Calculations on Ni on Al's site in Al2AsP in P-4m2 with HSE yield a transition level above valence band (0/-1) of 0.63 eV and a transition level below conduction band (0/-1) of 1.29 eV. With HSE, we obtain for O substituting for Sb in trigonal SrZn2Sb2 in P-3m1 a transition level above valence band (0/-1) of 0.01 eV and a transition level below conduction band (0/-1) of 0.36 eV. With DD-RSH-CAM, we obtain for Ag vacancy in Ag2Ga2Te3Se in C2 a transition level above valence band (0/-1) of 0.03 eV and a transition level below conduction band (0/-1) of 1.54 eV. With r²SCAN+rVV10 with HSE06 band edges, we obtain for O on Te's site in monoclinic GaTe in C2/m (site 4i at 0.34 0 0.32) a transition level above valence band (0/-2) of 1.47 eV and a transition level below conduction band (0/-2) of 0.22 eV. With DD-RSH-CAM, we obtain for Li substituting for Mg in tetragonal Mg2Zn3SeS4 in I-4m2 (remark: further charges may be stable) a transition level above valence band (+1/0) of 0.30 eV, a transition level below conduction band (+1/0) of 3.95 eV, a transition level above valence band (0/-1) of 1.06 eV and a transition level below conduction band (0/-1) of 3.19 eV. With HSE, we obtain for N substituting for O paired with Hf substituting for Ge in hexagonal GeO2 a transition level above valence band (+1/0) of 2.17 eV, a transition level below conduction band (+1/0) of 3.30 eV, a transition level above valence band (0/-1) of 3.61 eV and a transition level below conduction band (0/-1) of 1.85 eV. Calculations on Tb substituting for Li in triclinic Li4WO5 in P-1 (site 2i at 0.07 0.19 0.7) with DD-RSH-CAM (remark: 4f levels left out) yield a transition level above valence band (+2/+1) of 4.74 eV, a transition level below conduction band (+2/+1) of 1.90 eV, a transition level above valence band (+1/0) of 4.87 eV, a transition level below conduction band (+1/0) of 1.77 eV, a transition level above valence band (0/-2) of 5.06 eV and a transition level below conduction band (0/-2) of 1.58 eV. With HSE, we obtain for Co substituting for Zn in monoclinic Li3Zn2SbO6 in C2/m a transition level above valence band (+2/+1) of 0.26 eV, a transition level below conduction band (+2/+1) of 4.29 eV, a transition level above valence band (+1/0) of 1.69 eV and a transition level below conduction band (+1/0) of 2.85 eV.